Simulation summary

[r2SCAN] B-doped Σ3 (111)[1-10] symmetric tilt grain boundary in bcc Mo, one solute atom per 0.69 nm² (remark: only its sign was checked against measurements): Rice-Wang ΔW_sep per solute, no solute migration to a better surface site after cleavage (< 0 embrittling) = 0.98 eV, change in work of separation per unit area (solute left in its as-cleaved position) = 0.23 J m-2
[RPBE] fcc Al symmetric tilt Σ5 (210)/[001] GB with Ga solute, one solute atom per 0.89 nm² (remark: only its sign in r2SCAN was checked against measurements): Rice-Wang change in work of separation per solute atom, solute at its most stable site on either fracture surface (negative if embrittling) = -0.33 eV
[r2SCAN] interstitial N at the coincidence interface of C54 TiSi2(001) with Ti-terminated TiN(111), one solute atom per 1.38 nm², matched at 7:19 surface cells, rotated by 4.2°, TiN strained by -3.1% and -3.6%, with a the shortest axis and c the longest (remark: this method missed its lab check; an idealized interface, with no sites tried inside the TiN; may not be fully relaxed; the host has moments that may be an artifact; the interface was relaxed in a higher electronic state; the conductor would break within itself first): solute-induced change in the work of separation per solute atom in the Rice-Wang model, solute on the TiSi2 side after fracture (negative = embrittling) = -0.09 eV, segregation-induced change in W_sep per unit area (solute staying on the TiSi2 fracture surface) = -0.01 J m-2
[PBEsol] Ag at the (10-11)[1-210] symmetric tilt grain boundary in hcp Ru, one solute atom per 0.66 nm² (remark: only its sign in r2SCAN was checked against measurements): Rice-Wang ΔW_sep per solute, no solute migration to a better surface site after cleavage (< 0 embrittling) = -1.38 eV
[r2SCAN] Cl at the coincidence interface of Mo(110) with β-Si3N4(0001), one solute atom per 1.05 nm², matched at 15:2 surface cells, rotated by 19.5°, Si3N4 strained by 3.6% and 1.5% (remark: this method missed its lab check; an idealized interface, with no sites tried inside the Si3N4; the fracture surfaces are metastable): Rice-Wang change in work of separation per solute atom, solute on the Mo fracture surface (negative if embrittling) = -2.87 eV, change in ideal work of separation per area, solute remaining on the Mo surface = -0.44 J m-2
[PBEsol] boron atom occupying an interstitial hole at the (101) twin grain boundary in MnP-type NiSi, one solute atom per 1.01 nm² (remark: not checked against measurements; the fracture surfaces are metastable): Rice-Wang change in work of separation per solute atom, solute at its most stable site on either fracture surface (negative if embrittling) = -0.01 eV
[PBEsol] Al substituting for Si at the coincidence interface of C54 TiSi2(001) with Ru(0001), one solute atom per 0.79 nm², matched at 1:3 surface cells, rotated by 29.9°, Ru strained by 2% and 1.4%, with a the shortest axis and c the longest (remark: the same calculation in r2SCAN missed its lab check; an idealized interface, with no sites tried inside the Ru; the conductor would break within itself first): solute-induced change in the work of separation per solute atom in the Rice-Wang model, solute on the TiSi2 side after fracture (negative = embrittling) = -0.49 eV
[r2SCAN] interfacial C in the Cu(111)/Si3N4(0001) coincidence interface (beta polymorph of Si3N4), one solute atom per 0.50 nm², matched at 9:1 surface cells, rotated by 0°, Si3N4 strained by -0.3% and -0.3% (remark: this method missed its lab check; an idealized interface, with no sites tried inside the Si3N4; the conductor would break within itself first; the fracture surfaces are metastable): Rice-Wang change in work of separation per solute atom, solute on the Cu fracture surface (negative if embrittling) = 0.51 eV, change in ideal work of separation per area, solute remaining on the Cu surface = 0.16 J m-2
[RPBE] interfacial H interstitial in the coincidence cell of tetragonal WSi2(110) on Ta-terminated WC-type TaN(0001), one solute atom per 0.71 nm², matched at 4:9 surface cells, rotated by 0.2°, TaN strained by 3.1% and 2.3% (remark: the same calculation in r2SCAN missed its lab check; an idealized interface, with no sites tried inside the TaN; the conductor would break within itself first): solute-induced change in the work of separation per solute atom in the Rice-Wang model, solute on the WSi2 side after fracture (negative = embrittling) = -0.57 eV
[PBEsol] P substituting for Al at the coincidence interface of RuAl(110) with Si-terminated 3C-SiC(111), one solute atom per 1.64 nm², matched at 13:20 surface cells, rotated by 16.1°, SiC strained by 0.8% and -1.3% (remark: the same calculation in r2SCAN missed its lab check; an idealized interface, with no sites tried inside the SiC; includes a transfer of charge that parted faces wouldn't have): solute-induced change in the work of separation per solute atom in the Rice-Wang model, solute on the SiC side after fracture (negative = embrittling) = 2.00 eV
[PBEsol] Co at the coincidence boundary between Cu (111) and hexagonal wurtzite AlN (000-1) terminated by N, one solute atom per 0.72 nm², matched at 13:9 surface cells, rotated by 13.9°, AlN strained by -2.2% and -2.2% (remark: the same calculation in r2SCAN missed its lab check; an idealized interface, with no sites tried inside the AlN; the fracture surfaces are metastable; the conductor would break within itself first): Rice-Wang change in work of separation per solute atom, solute on the Cu fracture surface (negative if embrittling) = -0.01 eV
[RPBE] Al3Sc (L12, Cu3Au structure type), Σ5 (210)[001] symmetric tilt GB, Mg on Sc site, one solute atom per 1.12 nm² (remark: not checked against measurements): Rice-Wang change in work of separation per solute atom, solute at its most stable site on either fracture surface (negative if embrittling) = -0.47 eV